DFT results

We ran PET-OMAD-S (machine-learned potential) on Ca2PN3 (space group Cmce) and found that its formation energy is -1.28 eV per atom.
When intermetallic PdNi4In (space group F-43m) is calculated with SCAN, the formation energy is -0.04 eV per atom.
When Ba2ThS6 (space group P42/nmc) is calculated with r²SCAN, the formation energy is -1.95 eV per atom.
When LaWB4 (lanthanum tungsten boride) (space group Cmmm) is calculated with GGA-PBEsol, the formation energy is -0.49 eV per atom.
We ran MACE-MPA-0 (machine-learned potential) on URe3O12 (space group Im-3m) and found that its formation energy is -2.10 eV per atom.
We ran DFT-LDA on Sc2Ni2BiSb (scandium nickel bismuth antimonide) (space group R3m) (remark: doubtful: it includes the strain energy of another functional's geometry) and found that its formation energy is -0.81 eV per atom.
We ran rev-vdW-DF2 on an isolated sheet of SiSb2Te4 (space group R-3m) (1L) and found that its formation energy is 0.01 eV per atom.
We ran GGA-PBEsol on Mo2As2P (space group Cm) and found that its formation energy is -0.40 eV per atom.
We ran WC on ZrTa4C3 (zirconium tantalum carbide) (space group P6_3/mmc) and found that its formation energy is -0.56 eV per atom.
When Ti6CN2 (space group P42/mnm) is calculated with r²SCAN+D3(BJ)-ATM, the formation energy is -1.28 eV per atom.
We ran rVV10 on an isolated sheet of Mn2CoO6 (manganese cobalt oxide) (space group P-31m) (1L) and found that its formation energy is -1.46 eV per atom.
When Sc6Si2GeBr6 (space group C2/m) is calculated with PET-OMat-S (machine-learned potential) (remark: doubtful: it includes the strain energy of another functional's geometry), the formation energy is -1.38 eV per atom.
When KReCl6 (potassium rhenium chloride) (space group Fm-3m) is calculated with SevenNet-0 (machine-learned potential), the formation energy is -1.05 eV per atom.
We ran optPBE-vdW on Cs2TlVSe4 (cesium thallium vanadium selenide) (space group I-42m) (remark: doubtful: it includes the strain energy of another functional's geometry) and found that its formation energy is -0.97 eV per atom.
When Sc3FeIn3Ge2 (scandium iron indium germanide) (space group P-62m) is calculated with DFT-LDA (remark: doubtful: it includes the strain energy of another functional's geometry), the formation energy is -0.49 eV per atom.
We ran HSE on intermetallic Sc2AgAuAl2 (space group P3) and found that its formation energy is -0.62 eV per atom.
When Cs3AgF4 (cesium silver fluoride) (space group Immm) is calculated with SevenNet-0 (machine-learned potential), the formation energy is -2.21 eV per atom.
We ran LAK on Ba2N6BrCl (space group Pm) (remark: doubtful: it includes the strain energy of another functional's geometry) and found that its formation energy is -1.10 eV per atom.
We ran GGA-PBEsol on MgTa2Se2S2 (space group Pnnm) and found that its formation energy is -1.11 eV per atom.
We ran DFT-LDA on Pt4Ag2Se3S3 (space group P3m1) (remark: doubtful: it includes the strain energy of another functional's geometry) and found that its formation energy is -0.33 eV per atom.
We ran vdW-DF-cx on Ti2Ni2Al (space group P4/mbm) (remark: doubtful: it includes the strain energy of another functional's geometry) and found that its formation energy is -0.53 eV per atom.
When YI3 (yttrium iodide) (space group R-3) is calculated with MACE-MPA-0+D3(BJ) (machine-learned potential), the formation energy is -1.78 eV per atom. In experiments on it, the formation enthalpy is -147.4 kcal/mol (298 K).
We ran HSE06+D3(BJ) on TaW4S8Se2 (space group Cm) (remark: doubtful: it includes the strain energy of another functional's geometry) and found that its formation energy is -0.97 eV per atom.
When LaCo4B4 (lanthanum cobalt boride) (space group P4_2/n) is calculated with GGA-PBEsol, the formation energy is -0.50 eV per atom.
When Tl2ZrBr6 (thallium zirconium bromide) (space group C2/m) is calculated with LAK (remark: doubtful: it includes the strain energy of another functional's geometry), the formation energy is -1.59 eV per atom.
We ran TM on intermetallic Ca2Rh (space group I4/mcm) (remark: doubtful: it includes the strain energy of another functional's geometry) and found that its formation energy is -0.21 eV per atom.
We ran DFT-LDA on Ba3Al2GeSi (space group Imm2) (remark: doubtful: it includes the strain energy of another functional's geometry) and found that its formation energy is -0.52 eV per atom.
When Sr2HfBiO6 (strontium hafnium bismuth oxide) (space group C2/m) is calculated with SevenNet-0 (machine-learned potential), the formation energy is -2.60 eV per atom.
When AlGaSe3 (space group Cc) is calculated with PBEsol+D3(BJ) (remark: doubtful: it includes the strain energy of another functional's geometry), the formation energy is -0.58 eV per atom.
We ran WC on RbKGeF6 (space group P3m1) (remark: doubtful: it includes the strain energy of another functional's geometry) and found that its formation energy is -2.74 eV per atom.
We ran GGA-PBEsol on Mo3Si4Ge2 (space group C2) and found that its formation energy is -0.43 eV per atom.
When intermetallic Pd2AgZn (space group P4/mmm) is calculated with DFT-LDA (remark: doubtful: it includes the strain energy of another functional's geometry), the formation energy is -0.33 eV per atom.